| formula | symmetry | system | functional | remark | isotropic ⁷³Ge hyperfine constant [MHz] | ⁷³Ge dipolar hyperfine constant T (A∥ = a_iso + 2T) [MHz] |
|---|---|---|---|---|---|---|
| zinc-blende Si0.5Ge0.5 | F-43m, no. 216 | missing Si atom adjacent to P replacing Ge (VSi–PGe), an ordered alloy, charge -2, spin 1/2, about Cs symmetry, nucleus: Ge with 4 Si at 2.41 to 2.44 Å, 4.19 Å from the atom with the most spin, mean of 2 alike | r2SCAN on HSE06 geometries | rough, as it's sensitive to the k-mesh; the isotropic part lacks core polarization | -11.5 | -1.72 |
| diamond-cubic Ge | - | monovacancy adjacent to a monovacancy (VGe–VGe), at the measured lattice, charge -2, spin 1, about C2h symmetry, nucleus: Ge with 3 Ge at 2.49 to 2.51 Å, 3.35 Å from the atom with the most spin, mean of 2 alike | DD-PBE0 on HSE06 geometries | the ground state is unsure; probably depends on the cell's size; the isotropic part lacks core polarization | -44.1 | -1.24 |